With DFT-PBEsol, we obtain for neutral antisite tin on the gold sublattice (next to 9 Au and 3 Sn) in zeta′-Au5Sn (supercell of 24 atoms) (remark: doubtful) a density of states N(E) averaged over approximately EF ± 0.4 eV of 0.280 states/eV per atom.
In the lab, BaTe (cubic, Fm-3m) shows an electron affinity of 1.43 eV (298 K). With hybrid DFT (HSE06), we obtain for a (110)-oriented NaCl-type barium monotelluride surface (thickness t = 9.8 Å) a CBM depth below vacuum of 2.2 eV.
With PW91, we obtain for the (10-10) surface of layered hexagonal AlN [P63/mmc] (17.2 Å film) (remark: doubtful: it includes the strain energy of another functional's geometry) a surface formation energy of 1.8 J/m².
When ZnS (P63mc) is measured, the band gap is 3.84 eV (6H). Calculations on 6H-zinc(II) sulfide with DFT (LDA) yield a theoretical Eg of 2.0 eV.
With hybrid DFT (HSE06), we obtain for Ba2SrCaTi4O12 [I4/mmm] a theoretical Eg of 3.2 eV.
With vdW-DF-cx, we obtain for a (11-20)-oriented PbSnSSe surface [R3m] (thickness t = 8.4 Å) a CBM depth below vacuum of 3.5 eV.
With DFT (LDA), we obtain for a (001)-oriented Ni3Al4 surface [C2/m] (thickness t = 13.6 Å) an electron work function of 4.6 eV.
Calculations on a (100)-oriented CeAsS surface [P4/nmm] (thickness t = 3.9 Å) with DFT-PBEsol (remark: doubtful: it includes the strain energy of another functional's geometry) yield a surface formation energy of 0.8 J/m².